Calculated properties

Formula, Symmetry, Method, Magnetization M [Bohr magnetons per atom]
Fe6ScGe6, "P6/mmm, no. 191", DFT-PBE, 0.84